With LAK on r2SCAN geometries, we obtain for an O atom (bonded to 1 In, 1 Ga and 2 Zn; 3.68 Å from the defect) at an O vacancy (charge +2; the missing O was bonded to 1 In, 1 Ga and 2 Zn; nearest metals Zn at 1.8 Å, Zn at 1.8 Å, Ga at 2.7 Å, In at 3.0 Å and Zn at 3.0 Å) in InGaZnO₄ (amorphous, quench rate = 3 K/ps) (remark: such values missed their lab check; a learned potential made the glass; includes a lasting rearrangement of the glass) an oxygen-17 quadrupolar coupling C_Q of -3.46 MHz.